Simulation summary

PET-OMAD-S (machine-learned potential) predicts that Zr2Si3Ge (Amm2) has a formation energy of -0.73 eV per atom.
PBEsol predicts that wurtzite-stannite Cu2ZnGeS4 (Pmn21) has a formation energy of -0.49 eV per atom.
r2SCAN+D3(BJ) predicts that dehydroxylated pyrophyllite (Al$_2$Si$_4$O$_{11}$) has a formation energy of -3.13 eV per atom.
PBEsol gives Zn2AlO4 (I4/mmm) a formation energy of -1.53 eV per atom.
HSE06 gives orthorhombic Ru$_2$Ni intermetallic (Cmcm) a formation energy of 0.22 eV per atom.
MACE-MPA-0 (machine-learned potential) predicts that rhombohedral HgB$_2$GeO$_6$ (R$\bar{3}$) has a formation energy of -1.88 eV per atom.
PET-MAD-S 1.6 (machine-learned potential) gives orthorhombic cesium silver hafnium sulfide (Cs$_2$Ag$_2$HfS$_4$) (C222) a formation energy of -1.25 eV per atom.
PET-MAD-S 1.6 (machine-learned potential) gives rhombohedral In$_6$Al$_2$Sb$_3$As$_5$ (R3m) a formation energy of -0.33 eV per atom.
PET-OMat-S (machine-learned potential) predicts that triclinic gold bismuth sulfide (AuBiS) (P1) (remark: doubtful: the cell's symmetry or starting geometry may have kept it from a lower structure) has a formation energy of 0.00 eV per atom.
HSE06 predicts that PdPtCoTe6 (P312) (remark: doubtful: it includes the strain energy of another functional's geometry) has a formation energy of -0.39 eV per atom.
r2SCAN gives tetragonal bismuth orthotantalate (P$\bar{4}$m2) a formation energy of -2.16 eV per atom.
PBEsol gives trigonal Cd$_2$Hg$_4$S$_5$Se (P3m1) a formation energy of -0.31 eV per atom.
revTPSS gives WMoSeTe3 (P-6m2) (remark: doubtful: it includes the strain energy of another functional's geometry) a formation energy of -0.30 eV per atom.
PET-OMat-S (machine-learned potential) predicts that CuAlS2 (P-4m2) has a formation energy of -0.81 eV per atom.
r2SCAN+rVV10 predicts that monoclinic cobalt titanium silicide (CoTi$_2$Si$_2$) (C2/m) (remark: doubtful: it includes the strain energy of another functional's geometry) has a formation energy of -0.78 eV per atom.
HSE06 predicts that RuI3 (R-3) (remark: doubtful: it includes the strain energy of another functional's geometry) has a formation energy of -0.26 eV per atom. Measurements on RuI3 (phase not stated) find a formation enthalpy of -65.7 kJ/mol (298 K).